Simulation summary

We ran r2SCAN on HSE06 geometries on Al_Zr–La_Zr in HZO in Pc (polar orthorhombic phase, Hf and Zr in alternate (001) planes, charge -1, spin 1/2, about C1 symmetry, nucleus: O with 2 Zr at 2.06 to 2.15 Å and 1 Hf at 2.13 Å, 2.65 Å from the atom with the most spin) (remark: this charge is never the stable one; in a test radical the isotropic part was over 25% off the all-electron value) and found that its ¹⁷O Fermi contact term is -7.95 MHz and its anisotropic ¹⁷O hyperfine coupling constant b (A∥ = a + 2b) is -7.11 MHz. When Ta_Hf–Y_Hf in hafnia in Pca2_1 (charge -1, spin 1/2, about C1 symmetry, nucleus: O with 1 Ta at 2.05 Å and 2 Hf at 2.12 to 2.15 Å, 2.05 Å from the atom with the most spin) is calculated with r2SCAN on HSE06 geometries (remark: the electron may be partly the host's own; in a test radical the isotropic part was over 25% off the all-electron value), the ¹⁷O Fermi contact term is -0.93 MHz and the anisotropic ¹⁷O hyperfine coupling constant b (A∥ = a + 2b) is -3.86 MHz. We ran HSE06 on La on Zr's site next to La on Zr's site in ZrSiO4 in I41/amd (charge -1, spin 1/2, about Cs symmetry, nucleus: O with 1 Si at 1.60 Å, 1 Zr at 2.14 Å and 1 La at 2.53 Å, 2.44 Å from the atom with the most spin) and found that its ¹⁷O Fermi contact term is -13.2 MHz, its anisotropic ¹⁷O hyperfine coupling constant b (A∥ = a + 2b) is -31.9 MHz, its ¹⁷O C_Q is 4.03 MHz, its EFG asymmetry parameter η is 0.79, its atomic spin population (Voronoi partitioning) is 0.186 electrons and its PAW-sphere s spin population of the atom is 0.003 electrons. We ran PBEsol on HSE06 geometries on Hf_La–V_O in hexagonal lanthana (charge -2, spin 3/2, on the O site with 4 La at a mean 2.39 Å, about C3v symmetry, nucleus: O with 5 La at 2.42 to 2.80 Å, 5.28 Å from the atom with the most spin, mean of 3 alike) (remark: the ground state is unsure) and found that its ¹⁷O Fermi contact term is 0.59 MHz, its anisotropic ¹⁷O hyperfine coupling constant b (A∥ = a + 2b) is 0.08 MHz, its ¹⁷O C_Q is 0.92 MHz and its atomic spin population (Voronoi partitioning) is -0.002 electrons. We ran PBEsol on HSE06 geometries on F_O–H_i in zircon-type hafnium orthosilicate (charge +1, spin 1/2, about C1 symmetry, nucleus: O with 1 Si at 1.64 Å, 1 H at 1.82 Å and 2 Hf at 2.14 to 2.29 Å, 1.82 Å from the atom with the most spin) (remark: this charge is never the stable one) and found that its ¹⁷O Fermi contact term is -49.4 MHz, its anisotropic ¹⁷O hyperfine coupling constant b (A∥ = a + 2b) is -20.0 MHz, its ¹⁷O C_Q is -2.10 MHz and its atomic spin population (Voronoi partitioning) is 0.120 electrons. When F_O–Nb_Zr in monoclinic zirconium dioxide in P2_1/c (charge +1, spin 1/2, on the O site with 3 Zr at a mean 2.09 Å, about C1 symmetry, nucleus: O with 1 Nb at 2.14 Å and 3 Zr at 2.16 to 2.28 Å, 2.14 Å from the atom with the most spin) is calculated with HSE06, the ¹⁷O Fermi contact term is 0.00 MHz, the anisotropic ¹⁷O hyperfine coupling constant b (A∥ = a + 2b) is -4.37 MHz, the ¹⁷O C_Q is -0.96 MHz, the EFG asymmetry parameter η is 0.24, the atomic spin population (Voronoi partitioning) is 0.032 electrons and the site-projected net spin of p character (PAW sphere) is 0.009 electrons. We ran DD-PBE0 on HSE06 geometries on V_Ge–V_O in α-quartz germania in P3_121 (charge +1, spin 1/2, about C1 symmetry, nucleus: O with 1 Ge at 1.77 Å, with the most spin) and found that its ¹⁷O Fermi contact term is -42.5 MHz, its anisotropic ¹⁷O hyperfine coupling constant b (A∥ = a + 2b) is -139 MHz, its ¹⁷O C_Q is -14.8 MHz and its atomic spin population (Voronoi partitioning) is 0.969 electrons. We ran r2SCAN on HSE06 geometries on Li on Zn's site next to Mg on Zn's site in InGaZnO4 in P2/m (Ga and Zn ordered in rows, charge 0, spin 1/2, about C1 symmetry, nucleus: O with 1 Ga at 1.91 Å, 1 Li at 2.03 Å and 1 Zn at 2.03 Å, with the most spin) (remark: in a test radical the isotropic part was over 25% off the all-electron value) and found that its ¹⁷O Fermi contact term is -93.1 MHz and its anisotropic ¹⁷O hyperfine coupling constant b (A∥ = a + 2b) is -112 MHz. We ran HSE06 on B_Si–S_O in alpha-quartz silicon dioxide (charge 0, spin 1/2, about C1 symmetry, nucleus: O with 2 Si at 1.61 Å, 3.19 Å from the atom with the most spin) and found that its ¹⁷O Fermi contact term is -6.23 MHz, its anisotropic ¹⁷O hyperfine coupling constant b (A∥ = a + 2b) is -1.89 MHz, its ¹⁷O C_Q is -5.53 MHz, its EFG asymmetry parameter η is 0.17, its atomic spin population (Voronoi partitioning) is 0.015 electrons and its PAW-sphere s spin population of the atom is 0.001 electrons. When Ge_Y–V_O in cubic yttria in Ia-3 (charge -2, spin 1/2, on the Y site with 6 O at a mean 2.28 Å, about C1 symmetry, nucleus: O with 3 Y at 2.11 to 2.19 Å, 3.3 Å from the atom with the most spin) is calculated with DD-PBE0 on HSE06 geometries, the ¹⁷O Fermi contact term is -10.3 MHz, the anisotropic ¹⁷O hyperfine coupling constant b (A∥ = a + 2b) is -2.68 MHz, the ¹⁷O C_Q is 1.10 MHz and the atomic spin population (Voronoi partitioning) is 0.025 electrons. When Zn on Al's site next to interstitial H in alpha-Al2O3 in R-3c (charge +1, spin 1/2, about C1 symmetry, nucleus: O with 3 Al at 1.87 to 1.90 Å and 1 Zn at 2.23 Å, 2.63 Å from the atom with the most spin) is calculated with r2SCAN on HSE06 geometries (remark: in a test radical the isotropic part was over 25% off the all-electron value), the ¹⁷O Fermi contact term is -9.00 MHz and the anisotropic ¹⁷O hyperfine coupling constant b (A∥ = a + 2b) is -7.91 MHz. We ran HSE06 on Mg_Si–O_C in 4H-silicon carbide in P6_3mc (4H polytype, charge -1, spin 1/2, on the hexagonal site of C and the quasi-cubic site of Si, about Cs symmetry, nucleus: O with 2 Si at 1.75 Å and 1 Mg at 2.05 Å, part of the defect, 2.59 Å from the atom with the most spin) and found that its ¹⁷O Fermi contact term is -52.7 MHz, its anisotropic ¹⁷O hyperfine coupling constant b (A∥ = a + 2b) is -3.01 MHz, its ¹⁷O C_Q is -4.82 MHz, its EFG asymmetry parameter η is 0.62, its atomic spin population (Voronoi partitioning) is 0.032 electrons and its PAW-sphere s spin population of the atom is 0.006 electrons. When Cu_Zn–Mg_Zn in zinc(II) oxide (charge 0, spin 1/2, about C1 symmetry, nucleus: O with 4 Zn at 1.97 to 1.98 Å, 4.94 Å from the atom with the most spin) is calculated with DD-PBE0 on HSE06 geometries, the ¹⁷O Fermi contact term is -1.32 MHz, the anisotropic ¹⁷O hyperfine coupling constant b (A∥ = a + 2b) is -0.60 MHz, the ¹⁷O C_Q is -0.25 MHz and the atomic spin population (Voronoi partitioning) is 0.003 electrons. We ran DD-PBE0 on HSE06 geometries on the point defect Fe_Mg in magnesia (charge +2, spin 2, about D4h symmetry, nucleus: O with 1 Fe at 1.90 Å and 5 Mg at 2.14 to 2.39 Å, 1.9 Å from the atom with the most spin, mean of 4 alike) and found that its ¹⁷O Fermi contact term is -5.37 MHz, its anisotropic ¹⁷O hyperfine coupling constant b (A∥ = a + 2b) is 3.31 MHz, its ¹⁷O C_Q is -5.59 MHz and its atomic spin population (Voronoi partitioning) is -0.010 electrons. When the point defect Ni_Ti in rutile (titania) (charge +1, spin 1/2, about C1 symmetry, nucleus: O with 1 Ni at 1.85 Å and 2 Ti at 1.93 to 2.00 Å, 3.71 Å from the atom with the most spin) is calculated with HSE06 (remark: this charge is never the stable one; the ground state is unsure), the ¹⁷O Fermi contact term is 5.05 MHz, the anisotropic ¹⁷O hyperfine coupling constant b (A∥ = a + 2b) is 3.08 MHz, the ¹⁷O C_Q is -7.46 MHz, the EFG asymmetry parameter η is 0.47, the atomic spin population (Voronoi partitioning) is -0.013 electrons and the PAW-sphere s spin population of the atom is -0.001 electrons. When the point defect Hg_Sn in rutile stannic oxide (charge -1, spin 1/2, about C2h symmetry, nucleus: O with 3 Sn at 2.05 to 2.08 Å, 4.69 Å from the atom with the most spin, mean of 2 alike) is calculated with r2SCAN on HSE06 geometries (remark: in a test radical the isotropic part was over 25% off the all-electron value), the ¹⁷O Fermi contact term is -11.0 MHz and the anisotropic ¹⁷O hyperfine coupling constant b (A∥ = a + 2b) is -3.51 MHz. We ran PBEsol on HSE06 geometries on N_O–V_In in bixbyite indium(III) oxide (charge +1, spin 1/2, on the In site with 6 O at a mean 2.19 Å, about C1 symmetry, nucleus: O with 1 N at 1.36 Å and 2 In at 2.30 to 2.33 Å, 1.36 Å from the atom with the most spin, mean of 2 alike) (remark: this charge is never the stable one) and found that its ¹⁷O Fermi contact term is -4.93 MHz, its anisotropic ¹⁷O hyperfine coupling constant b (A∥ = a + 2b) is -19.7 MHz, its ¹⁷O C_Q is -10.2 MHz and its atomic spin population (Voronoi partitioning) is 0.116 electrons. We ran DD-PBE0 on HSE06 geometries on Li_Ga–S_O in β-gallium(III) oxide in C2/m (charge +1, spin 1/2, on the Ga site with 4 O at a mean 1.84 Å and the O site with 3 Ga at a mean 1.91 Å, about C1 symmetry, nucleus: O with 1 S at 1.59 Å, 1 Ga at 1.94 Å and 1 Li at 1.94 Å, 1.59 Å from the atom with the most spin) (remark: this charge is never the stable one) and found that its ¹⁷O Fermi contact term is -14.9 MHz, its anisotropic ¹⁷O hyperfine coupling constant b (A∥ = a + 2b) is -26.0 MHz, its ¹⁷O C_Q is -10.2 MHz and its atomic spin population (Voronoi partitioning) is 0.140 electrons. When Ga_Al–O_N in aluminum nitride (charge 0, spin 1/2, about Cs symmetry, nucleus: O with 3 Al at 1.81 to 1.83 Å, part of the defect, 2.51 Å from the atom with the most spin) is calculated with HSE06 (remark: this charge is never the stable one), the ¹⁷O Fermi contact term is -197 MHz, the anisotropic ¹⁷O hyperfine coupling constant b (A∥ = a + 2b) is -18.6 MHz, the ¹⁷O C_Q is 3.16 MHz, the EFG asymmetry parameter η is 0.05, the atomic spin population (Voronoi partitioning) is 0.154 electrons and the PAW-sphere s spin population of the atom is 0.021 electrons.